DFT results

MnNi15 (Pm-3m), on the lattice of MnFe15 by r²SCAN (remark: doubtful: a control may not isolate what it is meant to, or may not be quite as described) => mean NN distance 2.444 Å, mean Ni-site bond distance (CN = 8) 2.468 Å
CdTeMoO6 (P21212), on the lattice of CoTeMoO6 by r2SCAN+rVV10 => mean NN distance 1.855 Å, mean Cd-site bond distance (CN = 6) 2.301 Å
ZrNiGe (Pnma), +2% uniaxial strain along [010], other dimensions held by r²SCAN => mean NN distance 2.544 Å, shortest Zr–neighbor distance in the first coordination shell 2.776 Å, longest Zr bond length in the first coordination shell 3.465 Å
GeO2 (Pbca), on the lattice of TiO2 by r²SCAN => mean NN distance 1.900 Å, mean Ge-site bond distance (CN = 6) 1.950 Å